According to r²SCAN molecular dynamics, the recoil ejection of OH from the surface of initially clean a-HfO2 carrying 2.5 HF per square nanometre (COM kick to OH along the outward normal, E_recoil = 8.592 eV, 3 O-Hf bonds to slab, group's O at depth 1.76 Å from topmost atom, A_cell = 1.19 nm², T = 0 K, one run) (remark: a learned potential made the glass) has a max atomic displacement (slab atoms, at the time of OH escape) of 1.04 Å.
At the r²SCAN molecular dynamics level, the recoil ejection of SiCl from the surface of p(2×2)-reconstructed Si(100) slab (initially adsorbate-free, tilted dimers) with HCl added at an areal density of 1.7 nm⁻² (single 9.443 eV recoil event, entire SiCl fragment knocked perpendicularly away from the surface, initially held by 3 Si–Si bonds with its Si atom 1.94 Å lower than the highest atom, lateral cell area 1.18 nm², 0 K) shows a max atomic displacement (slab atoms, at the time of SiCl escape) of 1.53 Å.
According to r²SCAN molecular dynamics, the recoil ejection of GeCl from the surface of Si0.5Ge0.5(100)-(2×1), with one H on each dimer atom, then modified (H replaced by Cl: 6.5 per nm²) (kick along the outward normal to the group GeCl as a whole, which has 2 Ge-Ge and 1 Ge-Si bonds to the surface and whose Ge lies 2.05 Å below the highest atom, 1.22 nm² cell at 0 K, one trajectory after a recoil of 7.012 eV) has a max atomic displacement (slab atoms, at the time of GeCl escape) of 1.31 Å.
According to r²SCAN molecular dynamics, the recoil ejection of MoF from the surface of surface obtained by adding 7.6 F atoms per nm² to bare Mo(100) (8.575 eV outward recoil normal to the surface applied to all of MoF including shared ligands, one trajectory, 9 Mo-Mo, 1 Mo-F, 1 F-Mo bonds to the surface, Mo 1.52 Å below the highest atom, A = 0.79 nm², T = 0 K) has a max atomic displacement (slab atoms, at the time of MoF escape) of 0.58 Å.